Simulation summary

Al₅CuAg₄ [P6̄m2]
functional: MACE-MPA-0 (machine-learned potential)
polycrystalline shear modulus in the Voigt-Reuss-Hill approximation: 27.91 GPa
VRH Young's modulus: 75.00 GPa
second-order elastic constant C11: 108.2 GPa
second-order elastic constant C12: 56.94 GPa
second-order elastic constant C13: 62.14 GPa
second-order elastic constant C33: 152.5 GPa

C15 Cr₂Ta, uniaxially strained by +2% along [111], zero transverse strain
functional: LDA
density of states within about 0.2 eV of the Fermi energy: 1.076 states/eV per atom

YHBr₂ [P6₃/mmc], +2.4% equibiaxial strain in (0001)
functional: r²SCAN+D3(BJ)
ΔE vs. the undeformed cell: 9.258 meV per atom
average in-plane stress (σxx + σyy)/2 (tensile > 0): 2.676 GPa

In₂CaP₂ [R3̄m]
functional: r²SCANh
calculated band-gap energy: 1.21 eV

VSnTaS6 [P3m1]
functional: PBEsol+SOC
magnetic moment per atom: 0.12 μB per atom

ZnPbTe₂ [P4̄m2]
functional: HSE06
calculated smallest valence-to-conduction band gap at the same k-point: 1.473 eV

Cd2Fe3Si [R-3m]
functional: SevenNet-0 (machine-learned potential)
atomic volume: 14.5 Å^3/atom

Cd₂Ag₄Si₂Se₇S [Pm]
functional: r²SCAN
orientationally averaged effective hole mass (harmonic average): 0.553 m_0
frequency of the highest optical mode at Γ in the computed cell: 478.0 cm⁻¹
mixing energy relative to Ag₂CdSiS₄ and Ag₂CdSiSe₄ in the Pmn21 structure: -0.738 meV per atom

ZrNi2 [Fd-3m]
functional: TM
formation energy per atom: -0.41 eV atom⁻¹

Co₂AuLa [R3m]
functional: PBEsol+SOC
magnetic moment per atom: 0.64 μB per atom

InCsBr₃ [Imm2], -4.5% (001) biaxial strain, out-of-plane dimension fixed
functional: r²SCANh
calculated band-gap energy: 3.61 eV

Pt₂NbS₅Se [P3m1]
functional: rVV10
atomic volume: 20.1 Å^3/atom